formula, system, functional, remark, squared thickness-mode coupling factor k_t² [%]
w-GaN with Mg at 18.8% of the metal sites and charge-balancing vacancies at 6.25% of the N sites, "σ = 0, single SQS configuration, Ga₃₉Mg₉N₄₅", DFT-PBEsol, not checked against measurements, 2.8
wurtzite AlN co-doped with Mg (16.7% of cation sites) and V (8.33% of cation sites), "σ = 0, single SQS configuration, Al₃₆Mg₈V₄N₄₈", DFT-HSE06, the same calculation in r2SCAN+rVV10 missed its lab check, 7.9
wurtzite AlN with Sc on 33.3% of the cation sites, "(0001) film at -3% biaxial strain, one quasi-random Al32Sc16N48 cell", DFT-r2SCAN, the same calculation in r2SCAN+rVV10 missed its lab check, 6.4
GaN in the B4 (wurtzite) structure, "(0001) film, equibiaxial strain -3% (tensile positive)", DFT (LDA), not checked against measurements, 0.6
wurtzite-type ZnO with manganese substituted on 8.33% of the cation sites, "σ = 0, single SQS configuration, Zn₄₄Mn₄O₄₈", DFT-HSE06, not checked against measurements, 7.4
wurtzite-type GaN with indium substituted on 50% of the cation sites, "σ = 0, single SQS configuration, Ga₂₄In₂₄N₄₈", DFT-r2SCAN, not checked against measurements, 3.0
"w-GaN:Sc with Sc at 33.3% of cation sites, located in every other (0001) cation plane", "no external stress, supercell composition Ga₃₂Sc₁₆N₄₈", r2SCAN+rVV10, not checked against measurements, 5.7
wurtzite AlN with Mg on 8.33% of the cation sites and Hf on 8.33% of the cation sites, "(0001) film at +3% biaxial strain, one quasi-random Al40Mg4Hf4N48 cell", DFT (LDA), the same calculation in r2SCAN+rVV10 missed its lab check, 30.0
wurtzite-type ZnO with magnesium substituted on 50% of the cation sites, "σ = 0, single SQS configuration, Zn₂₄Mg₂₄O₄₈", DFT-HSE06, not checked against measurements, 13.7
wurtzite GaN with Sc on 25% of the cation sites, "(0001) film at -2% biaxial strain, one quasi-random Ga36Sc12N48 cell", r2SCAN+rVV10, not checked against measurements, 2.8
wurtzite GaN co-doped with Zn (33.3% of cation sites) and Ta (16.7% of cation sites), "σ = 0, single SQS configuration, Ga₂₄Zn₁₆Ta₈N₄₈", DFT (LDA), not checked against measurements, 7.3
wurtzite AlN co-doped with Li (12.5% of cation sites) and P (12.5% of cation sites), "σ = 0, single SQS configuration, Al₃₆Li₆P₆N₄₈", DFT (LDA), the same calculation in r2SCAN+rVV10 missed its lab check, 11.6